First-principles data

Calculations on P diffusion along the Σ13 (31-40)[0001] symmetric tilt grain boundary in hcp Ru with DFT-r2SCAN (remark: this method missed its lab check) yield a migration energy of the P–vacancy pair on Ru sites along [0001] of 1.53 eV, a migration energy of the P–vacancy pair on Ru sites along [5-720] of 2.51 eV, a barrier to phosphorus migration by an interstitial or interstitialcy mechanism along [0001] of 1.54 eV and a barrier to phosphorus migration by an interstitial or interstitialcy mechanism along [5-720] of 1.91 eV.